Simulation summary

formula & case & theory & remark & Ir 4f7/2 BE (vs. EF, one-point calibration to experiment) [eV] & ΔBE(Ir 4f7/2) vs. the substrate peak [eV] & initial-state component of the Ir 4f7/2 binding energy shift with respect to the substrate line [eV] & Ir 4f7/2 XPS shift due to final-state effects, measured from the substrate's own peak [eV] \\
\hline
uncovered (111) face of iridium & surface Ir atom (bonded to 9 Ir, and to O of the adsorbate; 0.1 Å above the adsorbate-free surface's top heavy atom; one of 4 alike) beside reacted H2O2 (split into H2O (on Ir) and O (on Ir)), adsorbed at a surface density of 0.98 × 10¹⁴ per cm² & r²SCAN ΔSCF on r²SCAN+rVV10 geometries & other products may be lower & 60.58 & -0.23 & -0.20 & -0.03 \\